Simulation summary

With DFT (r2SCAN), we obtain for a Zn atom (neighbours O at 1.97, 2.02, 2.04 and 2.09 Å; H at 1.74 Å; nearest metal In at 2.99 Å; 1.74 Å from the defect) at interstitial H (charge 0; as H on metal; nearest metals Zn at 1.7 Å, Zn at 2.3 Å, Zn at 2.9 Å, Ga at 3.1 Å and In at 3.4 Å) in low-density non-crystalline InGaZnO$_{4}$ (mass density 5.24 g/cm³) (remark: a learned potential made the glass; this form is never the stable one in HSE06) a net s spin on the atom (in its PAW sphere) of 0.000 electrons, a net p spin on the atom (in its PAW sphere) of 0.011 electrons and a net d spin on the atom (in its PAW sphere) of 0.075 electrons.